r2SCAN+rVV10 gives t-phase (P42/nmc) HfO2 with Gd and Ce dopants on 6.25% and 3.12% of the cation sites and compensating vacancies on 1.56% of the O sublattice (stress-free, one quasi-random Hf29Gd2CeO63 cell) (remark: the tetragonal cell is distorted, and is tetragonal only on average; the cell is held, and may deform if free) an effective polar phonon frequency of 202 cm-1.
r2SCAN+rVV10 gives P42/nmc HfO2 containing 6.25 cation% Y, compensating O vacancies on 1.56% and further uncompensated O vacancies on 3.12% of the O sites (stress-free, one quasi-random Hf30Y2O61 cell) (remark: the cell is held, and may deform if free) an effective polar phonon frequency of 208 cm-1.
r2SCAN+rVV10 predicts that tetragonal P42/nmc HfO2 with Ti substituting 6.25% of the cations (stress-free, one quasi-random Hf30Ti2O64 cell) (remark: the tetragonal cell is distorted, and is tetragonal only on average; the cell is held, and may deform if free) has an effective polar phonon frequency of 193 cm-1.
r2SCAN+rVV10 predicts that (Ga, Ta)-codoped t-Hf0.5Zr0.5O2 (P42/nmc) with dopants on 6.25% and 6.25% of cation sites, respectively (stress-free, one quasi-random Hf14Zr14Ga2Ta2O64 cell) (remark: the tetragonal cell is distorted, and is tetragonal only on average; the cell is held, and may deform if free) has an effective polar phonon frequency of 211 cm-1.